Simulation summary

Within harmonic transition-state theory on rev-vdW-DF2, the reaction CH3CH2I* → C2H5* + I* on Rh(111) precovered with 3.0 PF3 per nm² (1.01 nm² cell) (remark: this method missed its lab check on clean surfaces' barriers) is found to have a log10 of the forward rate constant in s⁻¹ (200 °C) of 7.0, a log10 of the forward rate constant in s⁻¹ (300 °C) of 8.0, a log10 of the forward rate constant in s⁻¹ (400 °C) of 8.7 and a log10 of the backward rate constant in s⁻¹ (300 °C, per site at unit coverages) of -2.8.